DFT results

According to r2SCAN on r2SCAN+rVV10 geometries, a surface O atom (bonded to H and 2 Hf, and to Hf of the adsorbate; 0.3 Å above the adsorbate-free surface's top heavy atom) beside reacted Hf(NMe2)4 (turned into C8H25HfN4 (with H from the slab, on Hf and O)) on hydroxylated m-HfO₂(001) at a bridging OH coverage of 7.6 nm⁻² (coverage 0.95 × 10¹⁴ cm⁻²) (remark: other products may be lower) has an atoms-in-molecules (AIM) charge on O in the ground state of -1.34 e and an atoms-in-molecules (AIM) charge on O with the core vacancy present and its charge counted of -0.94 e. According to r2SCAN on r2SCAN+rVV10 geometries, a surface O atom (bonded to Ga, In and Zn; 2.5 Å below the adsorbate-free surface's top heavy atom) beside reacted ZnEt2 (split into C2H5Zn (on O) and C2H5 (on In)) on pristine surface of amorphous InGaZnO₄ (coverage 0.86 × 10¹⁴ cm⁻²) (remark: one small patch, and a learned potential made the glass; other products may be lower) has an atoms-in-molecules (AIM) charge on O in the ground state of -1.27 e and an atoms-in-molecules (AIM) charge on O with the core vacancy present and its charge counted of -0.81 e. At the r²SCAN level, a N(O) center in rhombohedral lanthanum aluminium oxide (space group R3̄c) (q = +3) shows an O Bader charge (mean of 2 atoms, 2.8 Å from defect centre) of -1.57 e, a q_Bader(O) for one atom 2.9 Å from the defect center of -1.56 e, a q_Bader(O) for one atom 3.0 Å from the defect center of -1.56 e, an O Bader charge (mean of 2 atoms, 3.2 Å from defect centre) of -1.56 e, a q_Bader(La) for one atom 3.2 Å from the defect center of 2.17 e and a q_Bader(La) for one atom 3.3 Å from the defect center of 2.15 e. At the r²SCAN level, a N(O)-Mg(Hf) pair in hafnium zirconate (space group Pc) (polar orthorhombic phase, Hf and Zr in alternate (001) planes, charge +3, on the O site with 2 Hf at 2.04 to 2.13 Å and 1 Zr at 2.17 Å, atom: O with 1 N at 1.27 Å, 1 Mg at 2.16 Å and 1 Zr at 2.43 Å, 1.3 Å from the defect) shows a QTAIM atomic charge of O in the ground state of -0.69 e and a change in O Bader charge relative to the perfect crystal of 0.63 e. According to r2SCAN on r2SCAN+rVV10 geometries, an O atom (bonded to Ru) of intact adsorbed RuO4 on clean Cu(111) (coverage 1.14 × 10¹⁴ cm⁻²) has an atoms-in-molecules (AIM) charge on O in the ground state of -0.65 e. At the r2SCAN on r2SCAN+rVV10 geometries level, a surface O atom (bonded to Si, and to C of the adsorbate; 0.1 Å above the adsorbate-free surface's top heavy atom) beside reacted CO2 (inserted into a surface Si-O bond) on dehydrated a-SiO₂ surface carrying free OH groups (1.4 per nm²) alongside strained, exposed Si atoms (coverage 0.69 × 10¹⁴ cm⁻²) (remark: one small patch, and a learned potential made the glass; the surface is metastable, as it has a lower form; other products may be lower) shows an atoms-in-molecules (AIM) charge on O in the ground state of -1.37 e and an atoms-in-molecules (AIM) charge on O with the core vacancy present and its charge counted of -0.77 e. According to r²SCAN, a Ti(Y) center in cubic yttrium sesquioxide (space group Ia3̄) (charge +1, on the Y site with 6 O at 2.28 Å, atom: O with 1 Ti at 2.03 Å and 3 Y at 2.32 to 2.37 Å, 2.0 Å from the defect) has a QTAIM atomic charge of O in the ground state of -1.39 e and a change in O Bader charge relative to the perfect crystal of 0.08 e. According to r2SCAN on r2SCAN+rVV10 geometries, a surface O atom (bonded to 3 Ir, and to Si of the adsorbate; 0.2 Å above the adsorbate-free surface's top heavy atom) beside intact adsorbed SiH2I2 on Ir(111) surface with a 1/4 ML (2×2) oxygen overlayer in fcc hollow sites (coverage 0.98 × 10¹⁴ cm⁻²) (remark: at best metastable, as a reacted form is lower) has an atoms-in-molecules (AIM) charge on O in the ground state of -1.17 e and an atoms-in-molecules (AIM) charge on O with the core vacancy present and its charge counted of -0.83 e. According to r2SCAN on r2SCAN+rVV10 geometries, an O atom (bonded to C; O-C 1.16 Å) of intact adsorbed Co(CO)3(NO) on bare, unpassivated NiSi(010) (space group No. 62, Pnma setting, b shortest) (coverage 0.89 × 10¹⁴ cm⁻²) (remark: the thin slab distorts; the surface is metastable, as it has a lower form; partly dissociated, with a bond stretched by over 18%; a bond of the surface opens) has an atoms-in-molecules (AIM) charge on O in the ground state of -1.13 e, an atoms-in-molecules (AIM) charge on O with the core vacancy present and its charge counted of -0.74 e and a core-hole-induced increase in the adsorbate's Bader electron count (overestimates CT) of 0.85. According to r²SCAN, a N(O)-F(O) pair in baddeleyite (zirconium(IV) oxide) (0 charge state, on two oxygen sites, the first with 3 zirconium neighbors at 2.05–2.16 Å, the second with 4 at 2.15–2.27 Å) has an O Bader charge (mean of 3 atoms, 3.1 Å from defect centre) of -1.30 e, a q_Bader(Zr) for one atom 3.1 Å from the defect center of 2.62 e, a q_Bader(O) for one atom 3.3 Å from the defect center of -1.35 e, a q_Bader(Zr) for one atom 3.3 Å from the defect center of 2.66 e, a q_Bader(O) for one atom 3.9 Å from the defect center of -1.35 e and a q_Bader(O) for one atom 4.0 Å from the defect center of -1.36 e. At the r2SCAN on r2SCAN+rVV10 geometries level, an O atom (bonded to C, and to Si of the surface; O-C 1.20 Å, O-surface Si 1.95 Å) of intact adsorbed Cr(CO)6 on unpassivated silicon (100) in the p(2×2) tilted-dimer structure (coverage 0.85 × 10¹⁴ cm⁻²) (remark: less sure, as electrons probably drifted into a level that the hole pulls down) shows an atoms-in-molecules (AIM) charge on O with the core vacancy present and its charge counted of -0.84 e and a core-hole-induced increase in the adsorbate's Bader electron count (overestimates CT) of 0.22. According to r2SCAN on r2SCAN+rVV10 geometries, an O atom (bonded to H and C, and to W of the surface) of intact adsorbed acetic acid on clean W(110) (coverage 0.88 × 10¹⁴ cm⁻²) (remark: at best metastable, as a reacted form is lower) has an atoms-in-molecules (AIM) charge on O in the ground state of -1.23 e, an atoms-in-molecules (AIM) charge on O with the core vacancy present and its charge counted of -0.82 e and a core-hole-induced increase in the adsorbate's Bader electron count (overestimates CT) of 0.52. According to r²SCAN, a Se(O) center in cubic diindium trioxide (charge +2, atom: O with 1 Se at 1.84 Å and 2 In at 2.26 Å, 1.8 Å from the defect) has a QTAIM atomic charge of O in the ground state of -1.11 e and a change in O Bader charge relative to the perfect crystal of 0.18 e. At the r2SCAN on r2SCAN+rVV10 geometries level, an O atom (in CO; bonded to C) of reacted W(CO)6 (split into C5O5W (on Co) and CO (on Co)) on clean Co(0001) (coverage 1.19 × 10¹⁴ cm⁻²) (remark: other products may be lower) shows an atoms-in-molecules (AIM) charge on O in the ground state of -1.14 e, an atoms-in-molecules (AIM) charge on O with the core vacancy present and its charge counted of -0.72 e and a core-hole-induced increase in the adsorbate's Bader electron count (overestimates CT) of 1.03. According to r2SCAN on r2SCAN+rVV10 geometries, a surface O atom (bonded to 2 Al, and to Al of the adsorbate; 0.1 Å above the adsorbate-free surface's top heavy atom; one of 2 alike) beside reacted AlMe3 (split into C2H6Al (on Al and O) and CH3 (on Al)) on pristine surface of amorphous Al₂O₃ (coverage 0.90 × 10¹⁴ cm⁻²) (remark: one small patch, and a learned potential made the glass; other products may be lower) has an atoms-in-molecules (AIM) charge on O in the ground state of -1.67 e and an atoms-in-molecules (AIM) charge on O with the core vacancy present and its charge counted of -0.94 e. According to r²SCAN, a Hᵢ-V(Sc) pair in bixbyite scandium sesquioxide (charge -2, on the Sc site with 6 O at 2.08 to 2.16 Å, atom: O with 3 Sc at 1.97 to 2.06 Å, 2.4 Å from the defect) has a QTAIM atomic charge of O in the ground state of -1.31 e and a change in O Bader charge relative to the perfect crystal of 0.07 e. At the r2SCAN on r2SCAN+rVV10 geometries level, a surface O atom (bonded to 3 Ti, and to Al of the adsorbate; level with the adsorbate-free surface's top heavy atom) beside intact adsorbed AlEt3 on TiN(111), with a full layer of O in the places of the next N, and H on one O in three (coverage 1.08 per nm²) (remark: an idealized termination) shows an atoms-in-molecules (AIM) charge on O in the ground state of -1.43 e and an atoms-in-molecules (AIM) charge on O with the core vacancy present and its charge counted of -0.91 e. According to r2SCAN on r2SCAN+rVV10 geometries, a surface O atom (bonded to 3 Ru, and to Al of the adsorbate; 0.2 Å above the adsorbate-free surface's top heavy atom) beside intact adsorbed AlHMe2 on (2×2)-O/Ru(0001) (0.25 ML, hcp hollow) (coverage 0.99 × 10¹⁴ cm⁻²) (remark: partly dissociated, with a bond stretched by over 18%; at best metastable, as a reacted form is lower) has an atoms-in-molecules (AIM) charge on O in the ground state of -1.18 e and an atoms-in-molecules (AIM) charge on O with the core vacancy present and its charge counted of -0.82 e. At the r²SCAN level, O migration by the interstitial mechanism in TiSi (space group Pnma) (at the highest saddle for diffusion along [010], O next to 1 Si and 2 Ti) shows a Bader charge on O of -1.55 e and a V_Bader(O) of 10.6 Å^3. At the r²SCAN level, an Oᵢ-Cᵢ pair in 4H-carborundum (4H polytype, charge 0, on the C site with 4 Si at 1.88 to 1.90 Å, atom: O with 1 C at 1.48 Å and 2 Si at 1.66 to 1.74 Å, part of the defect) shows a QTAIM atomic charge of O in the ground state of -1.50 e. According to r²SCAN, interstitial H in wurtzite ZnO (space group P63mc) (charge +1, atom: O with 1 H at 0.97 Å and 3 Zn at 2.05 Å, 1.0 Å from the defect) has a QTAIM atomic charge of O in the ground state of -1.27 e and a change in O Bader charge relative to the perfect crystal of 0.00 e. At the r²SCAN level, a V(Ga)-F(O) pair in beta-gallium sesquioxide (charge -2, on the Ga site with 4 O at 1.84 to 1.87 Å, the Ga site with 4 O at 1.84 to 1.87 Å, the Ga site with 4 O at 1.84 to 1.87 Å and the O site with 3 Ga at 1.84 to 1.94 Å, atom: O with 3 Ga at 1.89 to 1.94 Å, 2.0 Å from the defect) shows a QTAIM atomic charge of O in the ground state of -1.27 e and a change in O Bader charge relative to the perfect crystal of 0.04 e. According to r²SCAN, an O atom (bonded to 1 Al at 1.88 Å and 3 Mo at 2.06 to 2.17 Å; 1.2 Å outside the electrode's outer plane) in a stack of amorphous Al₂O₃ sandwiched between Mo(110) electrodes with 6.2 additional O atoms/nm² (remark: one small model of the interface; the stack has a lower, rebuilt form) has an oxygen net charge from Bader partitioning of the ground-state density of -1.35 e.